Computed values

The Ga_Al–Ti_Al pair in w-aluminium nitride (charge 0, spin 1/2, about C1 symmetry, nucleus: Al with 4 N at 1.88 to 1.90 Å, 3.0 Å from the atom with the most spin) was studied in PBEsol on HSE06 geometries (remark: the sign means little, as η is near 1), where its quadrupole coupling eQVzz/h of ²⁷Al equals -2.13 MHz.